According to r²SCAN with HSE06 band edges, Vac(F) in rhombohedral Ca1 F1 N1 Sr1 (R3m, no. 160) has a unpaired electrons (charge +1) of 0.00, a unpaired electrons (charge 0) of 1 and a unpaired electrons (charge -1) of 0.00.